Computed values

compound  space group  case  functional  remark  result
polar orthorhombic Hf0.5Zr0.5O2 (space group 29) with cation-site Ca at 6.25% and compensating O vacancies on 3.12% of the O sublattice  -  film orientation (111), 0% biaxial strain, Hf15Zr15Ca2O62 simulation cell, one quasi-random structure  r²SCAN+rVV10  -  mean polar off-site displacement of the anion sublattice from fluorite 0.263 angstrom
non-polar orthorhombic (Pbcn) HfO2 with C on 3.12% of the anion sites and compensating vacancies on 3.12% of the O sites  -  no applied stress or strain, modeled with a Hf32C2O60 cell  r²SCAN+rVV10  not checked against measurements  shortest pseudocubic lattice parameter 4.968 angstrom; length of the middle pseudocubic axis 5.209 angstrom; max(a_pc, b_pc, c_pc) 5.661 angstrom
reaction CoCp(CO)2* → CoCp(CO)* + CO* on Si-terminated CoSi2(111) precovered with 6.1 Co per nm²  -  supercell area of 1.49 nm²  r²SCAN+rVV10//rev-vdW-DF2  the same calculation in rev-vdW-DF2 missed its lab check on clean surfaces' barriers; may include the slab's own magnetism  transition-state energy relative to the gas-phase reactant -2.91 eV; transition-state destabilisation relative to the clean surface, both energies referenced to the gas (positive = less stable) -2.24 eV
Ir(cod)(Cp)* + O* → Ir(cyclo[CH2CH2CHCHCH2CHCHCH])(Cp)* + OH* on Ir(100)  -  cod: 1,5-cyclooctadiene  optB88-vdW//rev-vdW-DF2  the same calculation in rev-vdW-DF2 missed its lab check  ΔE‡ from the separately adsorbed reactants 1.44 eV
gas-phase addition WO2Cl2 + SiCl(CH3)3 → WO(Si(CH3)3(O))Cl3  -  -  r²SCAN-D4//ωB97X-D3(BJ)  not checked against measurements  enthalpy of activation at 298 K (singlet pathway, from separated reactants) 58.0 kJ/mol
amorphous In-Ga-Zn-O (In:Ga:Zn = 1:1:4)  -  O atom (neighbours Ga at 1.87 Å (which has 4 O), Zn at 1.94 Å (4 O), In at 2.13 Å (5 O); 2.86 Å from the defect) at an O vacancy (charge +2; the missing O was bonded to 1 In and 2 Zn; nearest metals Zn at 1.9 Å, Zn at 2.2 Å, Zn at 2.6 Å, In at 3.0 Å and In at 3.4 Å), spectral broadening 1 eV, measured ZnO peak used as the energy calibration standard  LAK with a full core hole on r²SCAN geometries  not checked against measurements; a learned potential made the glass  O K-edge XANES peak height (absolute cross section, peak 1 of 3) 1.00 Mb; σ_abs at O K-edge peak 2 of 3 0.79 Mb; O K-edge XAS peak height (absolute cross section, 3rd of 3 peaks) 0.46 Mb
amorphous In3GaZn2O8 capped with amorphous HfO2  -  O vacancy (charge 0; 4.0 Å into the amorphous In3GaZn2O8 from the interface; nearest its centre are O at 1.5 Å, In at 2.0 Å and Zn at 2.1 Å) in a stack  PBEsol on HSE06 geometries  atoms' shifts narrowly missed their lab check; one small model of the interface; includes a wider rearrangement of the stack; atoms move off their sites; the defect has rebonded away from its first site  initial-state O 1s binding energy shift due to the defect, for a single atom 2.9 Å from the defect centre -0.15 eV; defect-induced ΔE_B(O 1s) (initial state, one atom 3.1 Å from the defect center, lower of 2 distinct values there) 0.32 eV; change in O 1s binding energy on introducing the defect (initial-state model, single atom, higher in value of 2 kinds of site 3.1 Å from the defect centre) 0.57 eV; defect-induced ΔE_B(O 1s) (initial state, one atom 3.4 Å from the defect center, lower of 2 distinct values there) -0.38 eV; change in O 1s binding energy on introducing the defect (initial-state model, single atom, higher in value of 2 kinds of site 3.4 Å from the defect centre) -0.04 eV; defect-induced ΔE_B(O 1s) (initial state, one atom 3.5 Å from the defect center, lower of 2 distinct values there) -0.26 eV
zincblende gallium(III) arsenide  F-43m  boron on the gallium site complexed with a vacant gallium site, charge -2, spin 1/2, about Cs symmetry, nucleus: Ga with 4 As at 2.44 to 2.50 Å, 2.5 Å from the atom with the most spin, mean of 2 alike  PBEsol on HSE06 geometries  -  net spin within the atom's Voronoi cell 0.015 electrons
InAlP2  P-4m2  gold on the indium site  DD-RSH-CAM  -  zero-phonon line energy E_ZPL for capture of a hole by the defect with charge -2 1.30 eV; E_rel (h⁺ capture at q = -2) 0.17 eV; mean phonon energy ħω for hole capture at q = -2 37 meV; lower limit on the Huang–Rhys factor for hole capture by a center of charge -2 4.6; classical NMP hole-capture barrier (initial charge state -2) 1.90 eV; PL peak position for radiative hole capture by the -2 charge state 1.13 eV
amorphous Ga-Zn mixed oxide with a molar Ga-to-Zn ratio of 1:5  -  O atom (bonded to 1 Ga and 2 Zn at 1.84 to 1.96 Å), non-defective cell, melt-quench realization 5  r²SCAN with semicore states  such values missed their lab check; a learned potential made the glass  ¹⁷O quadrupolar coupling constant C_Q 4.06 MHz
theta-aluminium oxide  -  gallium on the aluminum site complexed with silicon on the aluminum site, lowest-energy configuration for each charge state  DD-r²SCAN  not checked against measurements  relaxation volume for q = +1, E_F at the VBM 0.5 Å3; relaxation volume in charge state +1 with the Fermi level at the conduction band minimum 7.7 Å3; gradient of formation energy against tensile biaxial strain, (001) plane, charge +1, p-type limit (E_F at VBM) -25 meV/%; linear coefficient of E_f(ε) for uniaxial stress in the [100] direction, ε > 0 in tension, charge state +1, ε_F at the VBM -16 meV/%
TMCS adsorbed on a bare ZrN(100) surface  -  0.73 intact molecules per nm²  vdW-DF2  at best metastable, as a reacted form is lower in r2SCAN+rVV10  shortest bond length between an Cl atom of the adsorbate and an Zr atom of the surface 3.00 angstrom
hydrogen loss from adsorbed CH2C(CH2)N (CH2C(CH2)N* → CH2C(CH)N* + H*) on the Ni/Si-terminated NiSi(010) slab with bulk axes b < a < c  -  -  harmonic transition-state theory on rev-vdW-DF2  this method missed its lab check on barriers; the surface itself rearranges  log10(k_1/s⁻¹), forward step, T = 200 °C 1.7; log10(k_1/s⁻¹), forward step, T = 300 °C 3.7; log10(k_1/s⁻¹), forward step, T = 400 °C 5.1; log10 of the reverse reaction rate per site in s⁻¹ at unit coverages and 300 °C 7.4
InGaZnO4 in the R3m structure with 2.78% I occupancy of the O positions (dopant density 1.4×10²¹ cm⁻³)  -  Ga and Zn in separate layers, periodic neutral dopants, site beside 1 Ga and 3 Zn, undoped r2SCAN lattice, no SOC  TASK on r²SCAN geometries  not checked against measurements  mean energy of the I p level in the valence band above the valence band edge -0.13 eV; bottom of the I p level in the valence band (above the valence band edge) -0.20 eV; upper bound of the I p resonance in the valence band relative to the VBM -0.07 eV; filling fraction of the I p level lying in the VB 100 %; share on I of the I p level in the valence band 28 %
amorphous In-Ga-Zn oxide (In:Ga:Zn = 1:4:1)  -  Ga atom (bonded to 5 O; 3.42 Å from the defect) at an O vacancy (charge +2; the missing O was bonded to 2 Ga and 1 Zn; nearest metals Ga at 1.9 Å, Zn at 2.1 Å, Ga at 2.6 Å, Ga at 3.4 Å and Ga at 3.4 Å)  r²SCAN  such values missed their lab check; a learned potential made the glass; includes a lasting rearrangement of the glass  C_Q (e²qQ/h) of ⁷¹Ga -10.5 MHz; EFG asymmetry parameter η 0.37
OH/H-terminated Ge(100)-(2×1) (one of each per dimer, all OH on the same side of the dimer row)  -  band of the rock of CH3 bonded to Si (mixed with the antisymmetric Si-C stretch of CH3 bonded to Si; the 3rd highest in wavenumber of 3 such; 2 modes per cell) at the reacting site after the step O-H* + SiMe3(NMe2) → O-SiMe3* + HNMe2, 1.3 nm² surface cell  GGA-PBEsol  the product may have lower forms  intensity-weighted centroid of the harmonic frequencies 657 cm⁻¹